At the r²SCAN level, F diffusion along the Σ3 (111)[1-10] symmetric tilt grain boundary in bcc Mo (remark: this method missed its lab check) shows a segregation energy relative to the most stable site in bulk Mo (negative = favourable) of -2.43 eV.